DFT results

- spinel Lu2MgS4(210) slab: r²SCAN surface energy per unit area 0.86 J m⁻²
- rhombohedral Sc2CO(10-17) slab [R-3m, No. 166]: r²SCAN surface energy per unit area 1.58 J m⁻²
- Zr4AlC2 [Cmcm], (130) surface: GGA-PBEsol surface energy per unit area 1.90 J m⁻²
- Ti6O [P-31m], (10-10) surface: r²SCAN surface energy per unit area 2.13 J m⁻²
- orthorhombic Sc2Co3Ge5(041) slab [Cmc21, No. 36], spin polarization neglected: GGA-PBEsol surface energy per unit area 1.52 J m⁻²
- orthorhombic MgAg7Zn4(100) slab [Cmmm, No. 65]: r²SCAN surface energy per unit area 0.92 J m⁻²
- tetragonal Pd6CuGa2(201) slab [P42/mnm, No. 136]: r²SCAN surface energy per unit area 1.54 J m⁻²
- rhombohedral Ba4RuO6(12-32) slab [R-3c, No. 167]: r²SCAN surface energy per unit area 0.79 J m⁻²
- NiGaGe [F-43m], (111) surface, no spin: r²SCAN surface energy per unit area 1.11 J m⁻²
- orthorhombic Ti4MoCo(001) slab [Cmmm, No. 65]: r²SCAN surface energy per unit area 2.04 J m⁻²
- monoclinic TlNbOI4(20-1) slab [C2, No. 5]: r²SCAN+rVV10 surface energy per unit area 0.23 J m⁻²
- rhombohedral GeSb2Se4(0001) slab [R3m, No. 160]: r²SCAN+rVV10 surface energy per unit area 0.18 J m⁻²
- Ba6Si2O [P21/c], (010) surface: r²SCAN surface energy per unit area 0.34 J m⁻²
- Cu4CdSi2S7 [Cc], (11-1) surface: r²SCAN surface energy per unit area 0.37 J m⁻²
- TeS4O14 [P21/c], (10-1) surface: r²SCAN+rVV10 surface energy per unit area 0.20 J m⁻²
- monoclinic Ba2Cu2Cd2S5(100) slab [C2/m, No. 12]: r²SCAN+rVV10 surface energy per unit area 0.67 J m⁻²